Calculated properties

| Crystal | Space group | Case | Method | Remark | Result |
|---|---|---|---|---|---|
| schafarzikite-type zinc antimonite | - | zinc-site aluminum | HSE06 | - | transition level above valence band (+1/0) 3.49 eV; transition level below conduction band (+1/0) 0.14 eV |
| Ba₂MgAs₂ | Cmc2₁ | arsenic interstitial | r2SCAN+rVV10 with HSE06 band edges | - | transition level above valence band (+1/0) 0.69 eV; transition level below conduction band (+1/0) 0.78 eV; transition level above valence band (0/-1) 0.81 eV; transition level below conduction band (0/-1) 0.65 eV |
| hexagonal lanthanum oxide | P-3m1 | complex formed by lanthanum-site hafnium and a hydrogen interstitial | PBE0 | - | transition level above valence band (+2/0) 3.74 eV |
| ordered TiRhSb₀.₅As₀.₅ | Pm | arsenic vacancy defect, Wyck. 1b, frac. coords. 0.62 0.5 0.37 | HSE06 | further charges may be stable | transition level above valence band (+1/0) 0.56 eV; transition level below conduction band (+1/0) 0.94 eV; transition level above valence band (0/-1) 0.63 eV; transition level below conduction band (0/-1) 0.87 eV; transition level above valence band (-1/-2) 0.89 eV; transition level below conduction band (-1/-2) 0.61 eV |